DFT results

We ran PBEsol on La2Cu2SbP (P-6m2) (on the lattice of La2Pt2SbP) (remark: doubtful) and found that its resistivity from phonons at 300 K (in the basal plane) is 94.14 μΩ cm, its resistivity from phonons at 300 K (along c) is 161.4 μΩ cm, its electron-phonon coupling constant λ is 0.808 and its electrons' mean free path at 300 K is 1.498 nm. We ran r2SCAN on MgZrRh (P4/nmm) and found that its resistivity from phonons at 300 K (in the basal plane) is 20.80 μΩ cm, its resistivity from phonons at 300 K (along c) is 38.24 μΩ cm, its electron-phonon coupling constant λ is 0.312 and its electrons' mean free path at 300 K is 8.498 nm. We ran PBEsol on the vanadium molybdenum silicide V₅MoSi₂ (P4̄m2, no. 115) (remark: doubtful) and found that its resistivity from phonons at 300 K (in the basal plane) is 145.8 μΩ cm, its resistivity from phonons at 300 K (along c) is 192.8 μΩ cm, its electron-phonon coupling constant λ is 1.296 and its electrons' mean free path at 300 K is 0.960 nm. We ran PBEsol on Pd (uniaxially strained by -0.8% along [111]) and found that its resistivity from phonons at 300 K (in the basal plane) is 7.971 μΩ cm, its resistivity from phonons at 300 K (along c) is 7.655 μΩ cm, its electron-phonon coupling constant λ is 0.333 and its electrons' mean free path at 300 K is 7.728 nm. Experimentally, unstrained Pd (Fm-3m) has a resistivity of 10.8 μΩ cm (bulk value). Experimentally, unstrained Pd (fcc, Fm-3m) has a resistivity of 10.8 μΩ cm (273 K). We ran r2SCAN on AlB2-type TiB₂ (remark: doubtful: two programs disagree under PBEsol) and found that its resistivity from phonons at 300 K (in the basal plane) is 6.286 μΩ cm and its resistivity from phonons at 300 K (along c) is 7.932 μΩ cm. In experiments on TiB2 (P6/mmm), the resistivity is 6.6 μΩ cm (single crystal, 298 K) and the resistivity is 6.5 μΩ cm (single crystal, along c, 293 K). We ran r2SCAN on intermetallic Sr₂PdAg (P4/mmm, no. 123) and found that its resistivity from phonons at 300 K (in the basal plane) is 14.97 μΩ cm, its resistivity from phonons at 300 K (along c) is 16.17 μΩ cm, its electron-phonon coupling constant λ is 0.294 and its electrons' mean free path at 300 K is 12.07 nm. When the titanium rhodium germanide TiRhGe (P6₃/mmc, no. 194) is calculated with r2SCAN, the resistivity from phonons at 300 K (in the basal plane) is 39.07 μΩ cm, the resistivity from phonons at 300 K (along c) is 11.50 μΩ cm, the electron-phonon coupling constant λ is 0.576 and the electrons' mean free path at 300 K is 4.387 nm. We ran r2SCAN on AlB2-type ScB₂ (P6/mmm, no. 191) and found that its resistivity from phonons at 300 K (in the basal plane) is 8.395 μΩ cm, its electron-phonon coupling constant λ is 0.317 and its electrons' mean free path at 300 K is 13.51 nm. Experimentally, it has a resistivity of 55 μΩ cm. When Ge1 Sn1 Sr2 Zn2 (P6̄m2, no. 187) is calculated with PBEsol (remark: doubtful), the resistivity from phonons at 300 K (in the basal plane) is 82.24 μΩ cm, the resistivity from phonons at 300 K (along c) is 343.0 μΩ cm, the electron-phonon coupling constant λ is 0.319 and the electrons' mean free path at 300 K is 8.996 nm. When SrCu2Cd (R-3m) is calculated with r2SCAN, the resistivity from phonons at 300 K (in the basal plane) is 8.307 μΩ cm, the resistivity from phonons at 300 K (along c) is 30.18 μΩ cm, the electron-phonon coupling constant λ is 0.359 and the electrons' mean free path at 300 K is 11.69 nm. When Ge2 Ni6 Si1 (P6̄2m, no. 189) (+1% (0001) biaxial strain) is calculated with PBEsol, the resistivity from phonons at 300 K (in the basal plane) is 17.40 μΩ cm, the resistivity from phonons at 300 K (along c) is 12.06 μΩ cm, the electron-phonon coupling constant λ is 0.217 and the electrons' mean free path at 300 K is 11.01 nm. When the strontium germanide SrGe₂ (R3̄m, no. 166) is calculated with r2SCAN (remark: doubtful), the resistivity from phonons at 300 K (in the basal plane) is 70.11 μΩ cm, the resistivity from phonons at 300 K (along c) is 34.09 μΩ cm, the electron-phonon coupling constant λ is 0.097 and the electrons' mean free path at 300 K is 19.20 nm. When intermetallic CuInSn (P4₂/mmc, no. 131) (at the lattice parameters of AuInSn) is calculated with r2SCAN, the resistivity from phonons at 300 K (in the basal plane) is 12.94 μΩ cm, the resistivity from phonons at 300 K (along c) is 14.17 μΩ cm, the electron-phonon coupling constant λ is 0.652 and the electrons' mean free path at 300 K is 8.112 nm. We ran PBEsol on the vanadium molybdenum aluminum carbide VMo₂AlC₂ (P6₃/mmc, no. 194) (at the lattice parameters of TiMo₂AlC₂) and found that its resistivity from phonons at 300 K (in the basal plane) is 23.65 μΩ cm, its resistivity from phonons at 300 K (along c) is 86.32 μΩ cm, its electron-phonon coupling constant λ is 0.571 and its electrons' mean free path at 300 K is 3.760 nm. When the zinc platinum gallium silicide Zn₄Pt₂GaSi (P6̄m2, no. 187) is calculated with r2SCAN, the resistivity from phonons at 300 K (in the basal plane) is 7.786 μΩ cm, the resistivity from phonons at 300 K (along c) is 71.42 μΩ cm, the electron-phonon coupling constant λ is 0.270 and the electrons' mean free path at 300 K is 17.78 nm. When intermetallic Ag₃In (P6₃/mmc, no. 194) is calculated with PBEsol, the resistivity from phonons at 300 K (in the basal plane) is 6.354 μΩ cm, the resistivity from phonons at 300 K (along c) is 4.885 μΩ cm, the electron-phonon coupling constant λ is 0.299 and the electrons' mean free path at 300 K is 17.73 nm.